Simulation summary

We ran r2SCAN on Cu4CsSe3 in P4/mmm (at the r2SCAN equilibrium geometry) and found that its mean Fermi velocity is 3.00 ×10⁵ m/s.